* a free-standing (100) film of 8 cation layers cut from tetragonal (P42/nmc) HfO2, indexed on a 3.6 × 3.6 × 5.2 Å cell, at -1.5% biaxial strain, bare: LDA on r²SCAN+rVV10 geometries (remark: not checked against measurements; the film left that phase as it relaxed, and what it became depends on the search) excess energy per surface area (mean of both faces, relative to the equally strained crystal) 1.507 J/m², energy relative to the bulk monoclinic (P21/c) phase without strain 528.6 meV per cation, magnitude of the difference between its faces' vacuum levels 0.00 eV
* slab model of the orthorhombic Pca21 ZrO2 (011) surface (free-standing, 8 cation layers), polar direction [001], 1×2 periodicity, adsorbed F⁻ (positive face) and F substituting for lattice O (negative face), each at 3 per 76 Å² cell: PBEsol on r²SCAN+rVV10 geometries (remark: not checked against measurements; includes the effect of the field from its faces' net charge; it may have no barrier to the lower form; only metastable) excess energy per surface area (mean of both faces, relative to the crystal and free HF and H2O at 0 K) 0.620 J/m², energy relative to the bulk monoclinic (P21/c) phase and free HF and H2O at 0 K 235.2 meV per cation
* slab model of the tetragonal Hf0.5Zr0.5O2 (001) surface (P42/nmc, free-standing, 6 cation layers), indexing cell: 3.6 × 3.6 × 5.2 Å, cation order: alternating Hf/Zr planes, HF coverage: 1 per 26 Å² cell on each face: LDA on r²SCAN+rVV10 geometries (remark: not checked against measurements; the film left that phase as it relaxed, and what it became depends on the search) excess energy per surface area (mean of both faces, relative to the crystal and free HF at 0 K) -0.066 J/m², energy relative to the bulk monoclinic (P21/c) phase and free HF at 0 K 66.9 meV per cation, energy change from the bare film (per HF taken up, negative if favorable) -2.832 eV